First-principles data

r2SCAN+rVV10 predicts that the etch step *PdCl + *Cl → PdCl2(g) (the Pd is an adatom, and takes Cl from the terrace) on Pd(111) with 3.8 Cl per nm² on its terrace (1.05 nm² cell) (remark: r2SCAN+rVV10's magnetism here may be an artefact; the saddle may be that of another motion) has a Bader charge of the reacting Cl atom at the transition state of -0.42 e.